First-principles data

formula  symmetry  system  method  remark  result  observed
Ti8N2H  C2/m  -  DFT-r2SCAN  -  magnetization M 0.00 Bohr magnetons per atom  -
V3MoO6  R3  (01-12) surface  DFT-r2SCAN  -  surface formation energy 1.41 J/m^2  -
hexagonal Sc5Ge3  P6_3/mcm, No. 193  (0001) face  DFT-r2SCAN  -  work function Φ 2.63 eV  -
cubic Au2MnAl  Fm-3m, No. 225  -  DFT-r2SCAN  the magnetic order is undecided  maximum atomic magnetic moment μ_max 4.11 Bohr magnetons; spontaneous magnetization 0.75 T; absolute value of the spin polarization at E_F 31 %; magnetic energy difference ΔE = E_other − E_FM (lowest-energy other order) 5 meV per magnetic atom  saturation magnetisation 0.406 T (low temperature, T to 0 K)
orthorhombic CsErHgSe3  Cmcm, No. 63  -  HSEsol  -  E_form -1.43 eV per atom  -
SiTeS  C2/m  -  DFT-HSE06  -  calculated minimum vertical gap between the valence and conduction bands 2.32 eV; calculated band gap including spin-orbit coupling 1.89 eV  -
MgAl10O16  R3m  -  DFT-HSE06  -  HSE06 lattice thermal conductivity in the a direction at room temperature from the phonon BTE 25.72 W/mK; lattice thermal conductivity along the b axis at room temperature from the Boltzmann transport equation with HSE06 25.72 W/mK; component of the lattice thermal conductivity tensor along c at room temperature (DFT-HSE06, BTE) 24.74 W/mK; Λ at κ_cum/κ_L = 0.5 (HSE06 phonon BTE, 300 K) 97.0 nm; κ_L,avg (300 K, isotopically pure, BTE, HSE06) 25.46 W/mK; 4ph share of the total scattering rate of heat-carrying phonons at room temperature (HSE06 phonon BTE) 2.1 %  -
SnB2O3F2  P31m  (10-12) surface  r2SCAN+rVV10  -  surface formation energy 0.68 J/m^2  -
tetragonal TiTaSe  P4/nmm, No. 129  -  optB86b-vdW  -  magnetization M 0.00 Bohr magnetons per atom  -
rhombohedral BaTiO3  R3m  -  G₀W₀@r2SCAN  -  n-type Fermi surface complexity factor N_v*K* from G0W0 2.6; G0W0 electron effective mass along the lightest direction 1.44 m_e; electron effective mass m* from one-shot GW along the axis of largest mass 2.05 m_e; assured electron Fermi-surface complexity factor N_v*K* at the G₀W₀ level 2.6; assured G0W0 electron DOS effective mass 3.44 m_e  -
trigonal CsAl(SeO4)2  P-3, No. 147  -  derived from AMSET without the carriers' screening of phonons (r2SCAN's bands fitted to HSE06's, with spin-orbit coupling), and from the phonons' Boltzmann equation (r2SCAN)  -  maximum n-type thermoelectric figure of merit at 600 K (κ_L scaled from 300 K) 0.056  -
cerussite (PbCO3)  Pnma, No. 62  (0 1 1) face  r2SCAN+rVV10  -  surface formation energy 0.45 J/m^2  -
monoclinic Hf3ZrN2  C2/m, No. 12  -  r2SCAN with the coupling to phonons  -  electronic specific heat coefficient γ calculated with r2SCAN 16.11 mJ/(mol K²)  -
tetragonal MgGeAs2  I-42d, No. 122  -  a photodiode's simulation (drift-diffusion, with HSE06's gap and carriers and r2SCAN's spectrum)  for evenly absorbed light, since the calculation absorbs none  photodiode f_3dB 78.20 GHz; saturation photocurrent per unit area 27473.8 A/cm²  -
zincospiroffite (Zn2Te3O8)  -  -  DFT-r2SCAN  -  compression modulus 47 GPa  -
Pb3As2  R-3m  -  r2SCAN+rVV10  -  mean atomic volume 28.6 Å³/atom  -
monoclinic Cu2CoO4  C2/m, No. 12  -  r2SCAN+U  -  magnetization M 0.00 Bohr magnetons per atom  -
tetragonal PrAlGeH  P4/nmm, No. 129  -  DFT-HSE06  4f levels left out  calculated E_g 0.00 eV  -
monoclinic Ba3Bi2NbO9  C2/m, No. 12  (3 1 2) face  r2SCAN+rVV10  -  surface formation energy 0.85 J/m^2  -
rhombohedral KYTe2  R-3m, No. 166  -  DFT-HSE06  -  E_form -1.62 eV per atom  -
epsilon-VO(PO4)  Cc  -  DFT-r2SCAN  -  r2SCAN high-frequency relative permittivity 4.25  -
monoclinic Zr2Ti3Si4  P2_1/c, No. 14  -  DFT-r2SCAN  -  elastic shear modulus 109 GPa; elastic modulus 263 GPa  -
monoclinic V5C2  C2/c, No. 15  -  DFT-r2SCAN  -  principal plasma energy ratio ħω_p,mid/ħω_p,max 0.73; solar absorptance of a flat surface 40 %; visible light transmittance of a film 10 nm thick 17 %; plasmonic figure of merit −ε′/ε″ at 633 nm 0.00; optical reflectance for 633 nm light 57 %; reflectivity difference ΔR between polarisations at λ = 633 nm 3 points  -
tetragonal Gd2Mo3O12  -  -  DFT-r2SCAN  -  compression modulus 62 GPa  -